We ran r2SCAN meta-GGA on neutral Ti on the Ni site in TiPdNiAl intermetallic in F-43m, No. 216 (32-site supercell) and found that its average outward movement of the atoms coordinating the defect site is 0.077 angstrom and its maximum atomic displacement in the host lattice is 0.091 angstrom.
We ran r2SCAN meta-GGA on a neutral Nb vacancy in Nb3Mo3CoAl in R3 (32-atom cell) and found that its average outward movement of the atoms coordinating the defect site is -0.022 angstrom and its maximum atomic displacement in the host lattice is 0.164 angstrom.
When a neutral Al vacancy (6-fold site) in In6Al7 intermetallic in R-3m, No. 166 (26-site supercell) is calculated with r2SCAN meta-GGA, the average outward movement of the atoms coordinating the defect site is -0.144 angstrom and the maximum atomic displacement in the host lattice is 0.192 angstrom.
We ran r2SCAN meta-GGA on a neutral Rb vacancy (8-fold site) in rubidium platinum hydride Rb3PtH5 in P4/mbm, No. 127 (36-site supercell) and found that its average outward movement of the atoms coordinating the defect site is 0.110 angstrom and its maximum atomic displacement in the host lattice is 0.221 angstrom.
When neutral Rh on the Sn site in YRh3Sn2 intermetallic in P6mm, No. 183 (36-site supercell) is calculated with r2SCAN meta-GGA, the average outward movement of the atoms coordinating the defect site is 0.028 angstrom and the maximum atomic displacement in the host lattice is 0.222 angstrom.
We ran r²SCAN+D3(BJ) on a neutral Zr vacancy in ZrBr2I2 in P-1, No. 2 (30-site supercell) (remark: doubtful: the result may have an error that comes from the set-up or the analysis) and found that its average outward movement of the atoms coordinating the defect site is -1.005 angstrom.
When a neutral Sc vacancy (next to 6 Al, 2 Ir and 6 Sc) in Sc4IrAl3 intermetallic in Pmmm, No. 47 (32-site supercell) is calculated with r2SCAN meta-GGA, the average outward movement of the atoms coordinating the defect site is -0.127 angstrom and the maximum atomic displacement in the host lattice is 0.639 angstrom.
When a neutral Nb vacancy (next to 8 Nb) in TaNb8 intermetallic in I4/mmm, No. 139 (27-site supercell) is calculated with r2SCAN meta-GGA, the average outward movement of the atoms coordinating the defect site is -0.115 angstrom and the maximum atomic displacement in the host lattice is 0.133 angstrom.
We ran r2SCAN meta-GGA on neutral Co on the Ru site (site 3 of 3) in yttrium ruthenium cobalt silicide Y2Ru3CoSi4 in P-4m2, No. 115 (30-site supercell) and found that its average outward movement of the atoms coordinating the defect site is -0.045 angstrom and its maximum atomic displacement in the host lattice is 0.046 angstrom.
When a neutral Al vacancy in ordered AlP0.25As0.25Sb0.5 in I-4, No. 82 (40-site supercell) is calculated with r2SCAN meta-GGA, the average outward movement of the atoms coordinating the defect site is -0.216 angstrom and the maximum atomic displacement in the host lattice is 0.517 angstrom.
When a neutral Al vacancy in HAlSO5 in C2/c, No. 15 (32-site supercell) is calculated with DFT (PBEsol), the average outward movement of the atoms coordinating the defect site is 0.143 angstrom and the maximum atomic displacement in the host lattice is 0.473 angstrom.
When a neutral Ba vacancy in LiBa4Ta3O12 in Im-3m (40-atom cell) is calculated with r2SCAN meta-GGA, the average outward movement of the atoms coordinating the defect site is 0.070 angstrom and the maximum atomic displacement in the host lattice is 0.148 angstrom.
When a neutral Au vacancy (5-fold site) in La2IrAu3Ga4 in P-4m2 (30-atom cell) is calculated with r2SCAN meta-GGA, the average outward movement of the atoms coordinating the defect site is -0.238 angstrom and the maximum atomic displacement in the host lattice is 0.303 angstrom.
We ran r2SCAN meta-GGA on neutral P on the Sb site (next to 3 Al and 1 In) in Al5In2P4Sb3 in Cm, No. 8 (70-site supercell) and found that its average outward movement of the atoms coordinating the defect site is -0.210 angstrom and its maximum atomic displacement in the host lattice is 0.220 angstrom.
When a neutral In vacancy (site 2 of 5) in In5GaSe6 in P3m1 (36-atom cell) is calculated with r²SCAN+D3(BJ), the average outward movement of the atoms coordinating the defect site is -0.773 angstrom and the maximum atomic displacement in the host lattice is 1.367 angstrom.
When a neutral Si-on-Ge antisite (site 1 of 2) in Ge2Si9C in Cm (48-atom cell) is calculated with r2SCAN meta-GGA, the average outward movement of the atoms coordinating the defect site is -0.062 angstrom and the maximum atomic displacement in the host lattice is 0.063 angstrom.
When a neutral Ge vacancy in lanthanum rhodium aluminum germanide La3RhAl3Ge2 in P31m, No. 157 (27-site supercell) is calculated with r2SCAN meta-GGA, the average outward movement of the atoms coordinating the defect site is -0.020 angstrom and the maximum atomic displacement in the host lattice is 0.128 angstrom.
We ran r2SCAN meta-GGA on a neutral C vacancy in Hf2ZnC in P21/m (32-atom cell) and found that its average outward movement of the atoms coordinating the defect site is 0.037 angstrom and its maximum atomic displacement in the host lattice is 0.072 angstrom.
When a neutral Ga vacancy in Ga2BaB2O7 in Cmcm, No. 63 (24-site supercell) is calculated with r2SCAN meta-GGA, the average outward movement of the atoms coordinating the defect site is 0.114 angstrom and the maximum atomic displacement in the host lattice is 0.158 angstrom.
We ran r2SCAN meta-GGA on a neutral Mg vacancy (next to 6 Mg and 8 Rh) in Mg3TiRh4 intermetallic in R-3m, No. 166 (32-site supercell) and found that its average outward movement of the atoms coordinating the defect site is -0.032 angstrom and its maximum atomic displacement in the host lattice is 0.045 angstrom.
We ran r2SCAN meta-GGA on neutral Se on the S site in ordered PbS0.375Se0.125Te0.5 in R-3m, No. 166 (32-site supercell) and found that its average outward movement of the atoms coordinating the defect site is 0.054 angstrom and its maximum atomic displacement in the host lattice is 0.056 angstrom.
When a neutral Ir vacancy (site 2 of 3) in lanthanum titanium iridium germanide La2TiIr4Ge3 in P-4m2, No. 115 (30-site supercell) is calculated with r2SCAN meta-GGA, the average outward movement of the atoms coordinating the defect site is -0.104 angstrom and the maximum atomic displacement in the host lattice is 0.119 angstrom.
When neutral Pt on the Sn site in tin platinum selenide Sn2PtSe6 in P-31m, No. 162 (27-site supercell) is calculated with r²SCAN+rVV10, the average outward movement of the atoms coordinating the defect site is -0.181 angstrom and the maximum atomic displacement in the host lattice is 0.182 angstrom.
We ran r2SCAN meta-GGA on neutral Al on the La site in lanthanum yttrium aluminum carbide LaY2AlC in P4/mmm, No. 123 (40-site supercell) and found that its average outward movement of the atoms coordinating the defect site is -0.377 angstrom and its maximum atomic displacement in the host lattice is 0.377 angstrom.